Calculated properties

rev-vdW-DF2 predicts that the reaction Ru(C2H5)Cp(CO)2* + O* → Ru(CH3CH)Cp(CO)2* + OH* on Ru(0001) precovered with 7.5 O per nm² (periodic surface cell of 1.59 square nanometres) has a d(C–H) at the transition state for the bond being cleaved of 1.44 Å, a transition-state H–O distance for the bond being formed of 1.28 Å, a magnitude of the imaginary vibrational wavenumber at the saddle point, slab kept rigid of 1432 cm-1, a net adsorbate charge at the transition state from Bader analysis of -1.09 e and an E_ZPE(TS) − E_ZPE(IS) of -0.19 eV.

rev-vdW-DF2 predicts that the reaction Mo(N(CH3)2)4* → Mo(CH3NCH2)(N(CH3)2)3* + H* on Mo(110) precovered with 3.4 N(CH3)2 per nm² (periodic surface cell of 1.75 square nanometres) (remark: the barrier may be too low, as DFT didn't follow the whole path) has a d(C–H) at the transition state for the bond being cleaved of 1.48 Å, a magnitude of the imaginary vibrational wavenumber at the saddle point, slab kept rigid of 864 cm-1, a net adsorbate charge at the transition state from Bader analysis of -1.15 e and an E_ZPE(TS) − E_ZPE(IS) of -0.14 eV.

rev-vdW-DF2 predicts that the decomposition of surface-bound CH₂CH₂OH to surface-bound CHCH₂OH and hydrogen adatom on Co(0001) has a d(C–H) at the transition state for the bond being cleaved of 1.62 Å, a magnitude of the imaginary vibrational wavenumber at the saddle point, slab kept rigid of 861 cm-1, a net adsorbate charge at the transition state from Bader analysis of -0.45 e and an E_ZPE(TS) − E_ZPE(IS) of -0.15 eV.

rev-vdW-DF2 predicts that the reaction cyclo[CH2CH2CH2CH2CH2CH2CH2CH]* → cyclo[CH2CH2CH2CH2CH2CH2CHCH]* + H* on Rh(111) has a d(C–H) at the transition state for the bond being cleaved of 1.36 Å, a magnitude of the imaginary vibrational wavenumber at the saddle point, slab kept rigid of 164 cm-1, a net adsorbate charge at the transition state from Bader analysis of 0.05 e and an E_ZPE(TS) − E_ZPE(IS) of -0.05 eV.

rev-vdW-DF2 predicts that the decomposition of surface-bound CH₃CH(CH₃)O to surface-bound CH₃C(CH₃)O and hydrogen adatom on Ir(111) has a d(C–H) at the transition state for the bond being cleaved of 1.54 Å, a magnitude of the imaginary vibrational wavenumber at the saddle point, slab kept rigid of 525 cm-1, a net adsorbate charge at the transition state from Bader analysis of -0.19 e and an E_ZPE(TS) − E_ZPE(IS) of -0.19 eV.

rev-vdW-DF2 predicts that formation of cyclo[CH₂CH₂CH₂CH₂CH]* and H* from cyclo[CH₂CH₂CH₂CH₂CH₂]* on the Al₃Sc(111) facet with Al/Sc termination has a d(C–H) at the transition state for the bond being cleaved of 1.79 Å, a magnitude of the imaginary vibrational wavenumber at the saddle point, slab kept rigid of 664 cm-1, a net adsorbate charge at the transition state from Bader analysis of -0.86 e and an E_ZPE(TS) − E_ZPE(IS) of -0.24 eV.

rev-vdW-DF2 gives the elementary step CH₂NH₂* → CHNH₂* + H* on the Si-terminated (011) surface of PtSi (axes b < a < c) a d(C–H) at the transition state for the bond being cleaved of 1.78 Å, a magnitude of the imaginary vibrational wavenumber at the saddle point, slab kept rigid of 589 cm-1, a net adsorbate charge at the transition state from Bader analysis of -0.38 e and an E_ZPE(TS) − E_ZPE(IS) of -0.20 eV.

rev-vdW-DF2 predicts that the elementary step CH₃CCH₃* + * → CH₃CCH₂* + H* on Al₃Ti(110) with Al termination has a d(C–H) at the transition state for the bond being cleaved of 1.56 Å, a magnitude of the imaginary vibrational wavenumber at the saddle point, slab kept rigid of 1177 cm-1, a net adsorbate charge at the transition state from Bader analysis of -1.54 e and an E_ZPE(TS) − E_ZPE(IS) of -0.17 eV.